Computed values

With hybrid DFT (HSE06), we obtain for Cu$_5$AgTa$_2$ (P4/mmm) a density of states within about 0.2 eV of the Fermi energy of 0.264 states/eV per atom. Calculations on NiMg$_2$ (I4/mcm) with DFT (LDA) (remark: doubtful) yield a density of states within about 0.2 eV of the Fermi energy of 0.332 states/eV per atom.